First-principles data

With PBEsol on rescaled r2SCAN geometries, we obtain for the V_Si–P complex in iridium monosilicide (Pnma, no. 62) (remark: not checked against measurements; the lowest interstitial has a host atom off its site, which may take a high barrier to reach; in the undisturbed crystal it would dissolve less, bind to vacancies more strongly and perhaps move faster) a log10 of the vacancy-to-host-atom ratio at which half of the phosphorus is trapped at 100 °C of -72.6, a log10 of the vacancy-to-host-atom ratio at which half of the phosphorus is trapped at 400 °C of -40.2 and a log10 of the vacancy-to-host-atom ratio at which half of the phosphorus is trapped at 800 °C of -25.1.
With r²SCAN, we obtain for an O atom (bonded to 2 In and 1 Zn; 2.80 Å from the defect) at an O vacancy holding one H (charge -1; as H on metal; the missing O was bonded to 1 In and 3 Zn; nearest metals Zn at 1.7 Å, Zn at 1.9 Å, In at 2.0 Å, Zn at 2.1 Å and Zn at 3.3 Å) in amorphous mixed oxide of indium, gallium and zinc in the atomic proportions 3:1:2 (remark: such values missed their lab check; a learned potential made the glass; it may ionize in a larger cell; metals trap two of the electrons, and in HSE06 such forms are almost never as stable as charge +1) a ¹⁷O quadrupolar coupling constant C_Q of 4.96 MHz and an electric-field-gradient (EFG) asymmetry η of 0.29.
With PBEsol, we obtain for a single adatom of W on Cu(100) with one quarter of its top-layer sites taken by Ti (remark: not checked against measurements; the adatom is metastable, as it's lower once it enters or rearranges the surface; it may sink or react before it hops; the added element's arrangement is assumed) a hopping diffusion barrier E_hop along the lowest-barrier direction of 0.503 eV.
With B2GP-PLYP-D3(BJ)//ωB97X-D3(BJ), we obtain for the gas-phase dissociative electron attachment e⁻ + Se(NH2)(OtBu) → Se(OtBu)⁻ + NH2 (remark: not checked against measurements) a 0 K thermochemical limit for the reaction of 0.76 eV.
Calculations on a Zn atom (with a share of the trapped electrons; neighbours O at 1.90, 2.01 and 2.46 Å; nearest metal Ga at 2.36 Å; 2.55 Å from the defect) at interstitial H (charge -1; as a hydroxyl; nearest metals Ga at 2.4 Å, Zn at 2.5 Å, Zn at 2.6 Å, Zn at 2.6 Å and Ga at 2.7 Å) in a-Ga-Zn-O (cation ratio Ga:Zn = 2:1) with r²SCAN (remark: not checked against measurements; a learned potential made the glass; metals trap two of the electrons; includes a lasting rearrangement of the glass; without the cell's charged background, about 0.2 eV higher per unit of positive charge; with the core hole its sign may differ) yield a Zn 1s BE shift (initial state only) vs. mean Zn BE of the defect-free film of 0.61 eV and a Zn 1s binding energy shift without final-state effects, relative to the same atom in the absence of the defect of 0.66 eV.
With ωB97M-V//r2SCAN+rVV10, we obtain for the ligand transfer F* + SiHCl(CH3)2 → Cl* + SiHF(CH3)2, which hands Cl to a top Zn atom (originally bonded to 4 F and 1 O) on fluorinated wurtzite ZnO(10-10), with 11.9 F per nm² (1.34 nm² cell) (remark: not checked against measurements; the surface is metastable, as it has a lower form) a most strongly bound state energy found, relative to the isolated reactants of -1.62 eV and a reaction energy from the deepest bound state found to the separated products of 0.71 eV.
With LAK on r2SCAN geometries, we obtain for a Zn atom (bonded to 4 O; 2.40 Å from the defect) at interstitial H (charge +1; as a hydroxyl; nearest metals Zn at 2.4 Å, Zn at 2.4 Å, Zn at 2.7 Å, In at 2.8 Å and Ga at 2.9 Å) in low-density a-InGaZnO₄ (ρ = 5.24 g/cm³) (remark: such values missed their lab check; a learned potential made the glass; includes a lasting rearrangement of the glass; the sign means little, as η is near 1) a C_Q (e²qQ/h) of ⁶⁷Zn of 26.5 MHz.
Calculations on Pd on Ta's site in amorphous Ta40W35Si25 (mean over sites) with RPBE on r2SCAN geometries (remark: not checked against measurements; a learned potential made the glass; only 2 sites gave a value; sites were chosen for an easy hop of the host's atom) yield an E_bind to an adjacent Ta vacancy (> 0 for attraction) of 0.14 eV, an energy barrier for hopping into an adjacent Ta vacancy of 0.43 eV and a vacancy-hop activation energy relative to Ta self-diffusion (migration barrier difference minus binding energy) of -0.54 eV.
With r2SCAN+rVV10, we obtain for single Cr atom on suspended pristine single-layer 1H-MoS₂, 2% biaxial tension applied (at the saddle point for penetration through the sheet) an atom-to-midplane distance of the sheet of 0.68 angstrom, a Q_B(Cr) of 0.92 e, a Hirshfeld magnetic moment of Cr of 0.72 μB, a net spin magnetization of 0.0 μB, a d_min(Cr–S) of 2.17 angstrom and a d_min(Cr–Mo) of 2.21 angstrom.
Calculations on a shorted capacitor of polar (Pca21) Hf0.5Zr0.5O2 (001) on Ti-ended TiN(111) and under Nb-ended NbN(111) (8 cation planes thick, ordered alloy, rock-salt TiN and rock-salt NbN strained to fit the film, abrupt single-domain model, polarization counted from cubic fluorite, polarized toward the top interface) with r2SCAN+rVV10 (remark: not checked against measurements; an electrode reconstructed) yield an out-of-plane electric field E_film (negative if opposed to the polarization P) of -3.1 MV/cm.
Calculations on gaseous LuI (name: lutetium monoiodide) with binary-encounter-Bethe (BEB) theory on G0W0 levels//ωB97X-D3(BJ) (remark: not checked against measurements) yield a total electron-impact ionization cross section at 50 eV of 11.4 Å², a total electron-impact ionization cross section at 70 eV of 11.1 Å², a total electron-impact ionization cross section at 100 eV of 10.3 Å², a total electron-impact ionization cross section at 200 eV of 7.85 Å², a total electron-impact ionization cross section at 500 eV of 4.82 Å² and a total electron-impact ionization cross section at 1000 eV of 3.13 Å².
With r²SCAN, we obtain for the fluorine-on-oxygen substitutional defect in amorphous indium-gallium-zinc oxide (In:Ga:Zn molar ratio of 3:2:1) (where the removed O had bonds to Ga (1.91 Å), In (2.17 and 2.21 Å) and Zn (2.24 Å)) (remark: a learned potential made the glass; not checked against measurements; one site in one model; includes a lasting rearrangement of the glass) a Fermi level, counted upwards from the conduction band minimum, at which the ion takes two electrons and parts into a neutral O vacancy and a distant ion (charge +1) of 1.04 eV.
With HSE06, we obtain for an O vacancy in amorphous Ga-Sn-Zn oxide (Ga:Sn:Zn = 1:2:4) (mean over 4 sites with 1 Sn + 3 Zn around the O site) (remark: a learned potential made the glass; not checked against measurements) a minimum single-hop barrier for vacancy migration, q = +2 of 0.62 eV.
Calculations on V_O–Cl complex near the a-Al₂O₃/a-SiO₂ interface (1.2 Å deep in a-Al₂O₃, measured from interface 1) with HSE06 (remark: one site in one model; a nearby site is lower; a lower state of another sort isn't counted; includes a wider rearrangement of the stack; a lower structure may be missing; not checked against measurements) yield a binding energy of Cl relative to a free Cl atom (positive if bound), Fermi level at the VBM of amorphous Al₂O₃ of 0.30 eV and a binding energy E_b referenced to an isolated Cl atom, positive for a bound state, for the Fermi level at the middle of the amorphous Al₂O₃ band gap of 3.02 eV.
With r2SCAN-D4/SMD//B3LYP-D4, we obtain for acidic H₃O⁺-promoted hydrolysis of Ge(GeH₃)₂(OH)-GeH₃ in water breaking the Ge-Ge bond (cluster model of Ge) (3 additional explicit water molecules, 1 M etchant, direct pathway without adduct formation) (remark: this method missed its lab check; probably too high, as the hydronium must stay beside the bond) a ΔG of the reactant complex vs. separated reactants (25 °C) of 14.9 kJ/mol, a Gibbs energy of the transition state relative to the separated reactants (Ge-O forming, Ge-Ge breaking and H transfer, 25 °C) of 162.1 kJ/mol and a G(product complex) − G(separated reactants) at 25 °C of 25.6 kJ/mol.
Calculations on (001)-oriented polar orthorhombic HfO₂ (space group Pca2_1) between short-circuited hafnium-terminated HfN(111) electrodes (8 cation monolayers, rocksalt HfN epitaxially strained to the ferroelectric, atomically sharp interfaces, monodomain, P referenced to the Fm-3m fluorite phase) with LDA on r2SCAN+rVV10 geometries (remark: not checked against measurements; the electrode is strained by up to 5.8%) yield an out-of-plane electric field E_film (negative if opposed to the polarization P) of 4.1 MV/cm.
With HSE06//r2SCAN+rVV10, we obtain for H-adsorbed Si(111) (θ = 10.4 H/nm², clean starting surface: 2×2 with adatoms and rest atoms) (A = 1.53 nm² per surface cell) (remark: a rebuilt layer, which a real surface needn't reach; r2SCAN+rVV10 missed its lab check on level shifts) a highest occupied energy level in the top half of the slab with respect to vacuum of -5.15 eV and a CBM of the slab's upper half vs. vacuum of -3.46 eV.
Calculations on interstitial O near the a-HfO₂/a-SiO₂ interface (on the a-SiO₂ side, 4.0 Å from interface 1, bonds: 2 O at charge +2, 3 Hf at charge -2, Fermi level at the valence band maximum of a-HfO₂, chemical potential from O₂ molecules) with r²SCAN (remark: one site in one model; the defect moves or rebonds away from this site; not converged with the cell's size; its depth differs with its charge; not checked against measurements) yield an E_f (q = -2) of 2.74 eV.
With r²SCAN, we obtain for an O atom (bonded to 3 In; to 4 In without the defect; 3.28 Å from the defect) at an O vacancy (charge +2; the missing O was bonded to 4 In; nearest metals In at 2.3 Å, In at 2.5 Å, In at 2.7 Å, In at 2.8 Å and Zn at 3.1 Å) in a-In-Zn-O (cation ratio In:Zn = 1:1) (remark: such values missed their lab check; a learned potential made the glass; includes a lasting rearrangement of the glass) a ¹⁷O quadrupolar coupling constant C_Q of 5.47 MHz and an electric-field-gradient (EFG) asymmetry η of 0.53.
With ωB97X-D3(BJ), we obtain for the post-reactive complex for Hf(C₂H₅)Cl₃ + Zn(C₂H₅)₂ → Hf(C₂H₅)₂Cl₂ + Zn(C₂H₅)Cl (ligand exchange, gas phase) (multiplicity = 1) an entropy change from the isolated reactants at 298 K and 1 bar of -175.6 J/(mol K), a chlorine–zinc interatomic distance for the additional bond joining the reactants of 2.33 angstrom, a Mayer bond order of the extra chlorine–zinc bond connecting the two reactant fragments of 0.54 and a sum of Hirshfeld charges on the atoms of the first reactant of -0.11 e.
Calculations on Arᵢ diffusion in hexagonal germania (path: the lowest for long-range travel along one line, charge 0) with HSE06 (remark: not checked against measurements) yield a minimum eigenvalue of ΔP_ij = P_ij(saddle) − ⟨P_ij(ground state)⟩, averaged over orientations, P being the elastic dipole tensor (positive for expansion) of -5.6 eV, an intermediate principal component of the activation elastic dipole, saddle point minus orientation-averaged ground state (positive if it expands the crystal) of 1.3 eV and a largest eigenvalue of ΔP_ij = P_ij(saddle) − ⟨P_ij(ground state)⟩ averaged over orientations (positive for lattice expansion) of 5.5 eV.
Calculations on a single Sn adatom at an A step (with a square microfacet) of Hf(0001) with transition-state theory on RPBE with PBEsol's prefactor (remark: the same calculation in r2SCAN+rVV10 missed its lab check on barriers; the slab's magnetism may be an artefact) yield a hopping rate per path for step descent at 25 °C of 0.00019 s⁻¹, a hopping rate per path for step descent at 100 °C of 0.30 s⁻¹, a hopping rate per path for step descent at 250 °C of 1400 s⁻¹ and a hopping rate per path for step descent at 400 °C of 140000 s⁻¹.
Calculations on W(CO)₅* → W(CO)₄* + CO* on W(110) with harmonic transition-state theory on r2SCAN+rVV10//rev-vdW-DF2 (remark: the same calculation in rev-vdW-DF2 missed its lab check on barriers; a ligand is bound by another atom than usual; the barrier may be too low, as DFT didn't follow the whole path) yield a log10 of the reverse rate constant in s⁻¹ at 300 °C, per site at unit coverages of 4.7.
With r2SCAN+rVV10, we obtain for RuCp2 adsorbed on 4H-SiC(000-1), with one H on each top C atom (coverage 1.02 per nm², intact) a net QTAIM charge of the adsorbate of -0.01 e and an adsorption-induced vacuum level shift of -0.08 eV.